Calculated properties

A sheet of Ga6Te4SeS (space group Cm) (2 layers) was studied in rev-vdW-DF2 (remark: doubtful), where its ionization potential equals 5.29 eV.

the (100) BaCuFS surface (space group P4/nmm) (film 16.1 angstroms in thickness) was studied in r2SCAN+D4+SOC, where its ionization potential equals 3.37 eV.

The (001) surface of TlZnCl3 (space group C2/m) (19.4 Å film) was studied in HSE06 (remark: doubtful: the cell may not be fully relaxed), where its ionization potential equals 7.80 eV.

the (010) CdPb5S6 surface (space group C2/m) (film 18.5 angstroms in thickness) was studied in LDA, where its ionization potential equals 4.68 eV.

the (110) BiLaNi surface (space group F-43m) (film 4.7 angstroms in thickness) was studied in r2SCAN, where its ionization potential equals 3.28 eV.

the (100) AuCl6CuRb2 surface (space group I4/mmm) (film 3.5 angstroms in thickness) was studied in r2SCAN, where its ionization potential equals 5.48 eV.

Within mTASK, the (101) surface of TlAlPo2 (space group I4/mcm) (8.1 Å film) is found to have an ionization potential of 4.77 eV.

Within HSE06, the (010) Ag2CaF8Ge surface (space group Cmmm) (film 3.8 angstroms in thickness) is found to have an ionization potential of 7.80 eV.

Within SCAN, the (010) surface of Pb2SnS3 (space group Imm2) (8.8 Å film) is found to have an ionization potential of 3.92 eV.

Within vdW-DF-C09, the (001) surface of BiGaO3 (space group P21/c) (3.8 Å film) is found to have an ionization potential of 5.84 eV.

Within r2SCAN+rVV10, the (100) surface of Cd3Zn2S3Se2 (space group Imm2) (4.0 Å film) is found to have an ionization potential of 5.92 eV.

Within r2SCAN, the (110) GaNi2SbZr2 surface (space group I-42d) (film 4.2 angstroms in thickness) is found to have an ionization potential of 3.84 eV.